Computed values

Crystal; Symmetry; System; Theory; Remark; Surface energy [J/m2]
LaYAuZn; P4mm, tetragonal; (110)-oriented surface, slab thickness = 10.2 Å; SCAN+rVV10; doubtful: it includes the strain energy of another functional's geometry; 1.1
Al2AsBi; I-42d, tetragonal; (110)-oriented surface, slab thickness = 10.6 Å; r2SCAN; -; 0.6
wolframite-type InTaO4; -; (001)-oriented surface, slab thickness = 5.2 Å; PBEsol; -; 1.3
Mg3PdAu; Cmcm, orthorhombic; (110)-oriented surface, slab thickness = 9.0 Å; r2SCAN; -; 1.1
AgCu3Al3; R3m, rhombohedral; (11-20)-oriented surface, slab thickness = 5.5 Å; HSE06; doubtful: it includes the strain energy of another functional's geometry; 1.0
Pd5Ni7; C2/m, monoclinic; (100)-oriented surface, slab thickness = 5.8 Å; MACE-MPA-0 (machine-learned potential); -; 1.7
La3Zn2; I4/mmm, tetragonal; (101)-oriented surface, slab thickness = 3.7 Å; HSE06; doubtful: it includes the strain energy of another functional's geometry; 0.9
Y4Zn3Al; R-3m; (10-10) surface, 4.3 Å film; HSE06; doubtful: it includes the strain energy of another functional's geometry; 1.3
RuSn2; I4/mcm, tetragonal; (100)-oriented surface, slab thickness = 15.9 Å; PET-MAD-S 1.6 (machine-learned potential); -; 1.1
In2Al3P3As2; Imm2, orthorhombic; (100)-oriented surface, slab thickness = 8.1 Å; PBEsol; -; 0.8
V4GaGeC2; P-6m2, hexagonal; (11-20)-oriented surface, slab thickness = 7.3 Å; HSE12; doubtful: it includes the strain energy of another functional's geometry; 2.8
La4Zn2In; R-3m, rhombohedral; (10-11)-oriented surface, slab thickness = 8.9 Å; SevenNet-0 (machine-learned potential); -; 0.6
CaNiAgGe; P4/nmm; (100) surface, 7.9 Å film; HSE06; doubtful: it includes the strain energy of another functional's geometry; 0.7
Ca3Ni4In4; I-43m, cubic; (001)-oriented surface, slab thickness = 3.8 Å; r2SCAN; -; 1.2
MgCdZnTe3; Imm2, orthorhombic; (010)-oriented surface, slab thickness = 11.2 Å; PBEsol; -; 0.3
ScNiP; Pnma; (001) surface, 10.5 Å film; r2SCAN; -; 2.1
SrPd2Sb; Pnma, orthorhombic; (100)-oriented surface, slab thickness = 7.8 Å; r2SCAN; -; 1.0
MgMoN2; P63/mmc, hexagonal; (11-20)-oriented surface, slab thickness = 5.8 Å; MACE-MPA-0 (machine-learned potential); -; 2.0
EuCuOSe; P4/nmm; (100) surface, 7.8 Å film; PET-OMat-S (machine-learned potential); -; 0.6
HfZr4Zn; P4/mmm, tetragonal; (110)-oriented surface, slab thickness = 4.4 Å; BEEF-vdW; doubtful: it includes the strain energy of another functional's geometry; 1.5
CsSrBr3; R-3, rhombohedral; (10-11)-oriented surface, slab thickness = 13.4 Å; PBEsol; -; 0.2
Sc2Te3; C2/m, monoclinic; (010)-oriented surface, slab thickness = 18.2 Å; LDA; doubtful: it includes the strain energy of another functional's geometry; 0.5
IrF3; R-3c, rhombohedral; (11-20)-oriented surface, slab thickness = 9.9 Å; PET-MAD-S 1.6 (machine-learned potential); -; 1.5
FePTe; P21/c, monoclinic; (001)-oriented surface, slab thickness = 11.0 Å; LDA; doubtful: it includes the strain energy of another functional's geometry; 1.3
ScAuIn; P-62m, hexagonal; (10-10)-oriented surface, slab thickness = 4.4 Å; PBEsol; -; 1.3
ScRuNiZn; F-43m, cubic; (110)-oriented surface, slab thickness = 8.6 Å; SevenNet-0 (machine-learned potential); -; 1.4
Mg3WN3; Cmcm, orthorhombic; (001)-oriented surface, slab thickness = 8.9 Å; PBEsol; -; 1.1
LaNiO3; C2/c, monoclinic; (010)-oriented surface, slab thickness = 10.9 Å; SevenNet-0 (machine-learned potential); doubtful; 0.9
Ta3Ge2; P4/mbm; (100) surface, 10.2 Å film; r2SCAN+SOC; -; 2.1
SmH2; Fm-3m, cubic; (111)-oriented surface, slab thickness = 9.4 Å; PBEsol; -; 0.7
La3AuZn2; P4/mmm, tetragonal; (110)-oriented surface, slab thickness = 10.5 Å; r2SCAN; -; 0.8
Sc5Ru4In; P4/mmm; (101) surface, 9.4 Å film; N12; doubtful: it includes the strain energy of another functional's geometry; 2.1